Simulation summary

| formula | symmetry | theory | atomic volume [Å^3/atom] |
|---|---|---|---|
| hexagonal MnCrIr6 | No. 187 | DFT-r2SCAN | 13.8 |
| cubic Ba4Sr4CuAg3Sb4 | No. 215 | DFT-PBEsol | 32.0 |
| tetragonal Ti2FeIr | No. 123 | PET-OMat-S (machine-learned potential) | 14.1 |
| orthorhombic ordered Sr3As0.5P0.5Sb | No. 25 | DFT-HSE06 | 35.0 |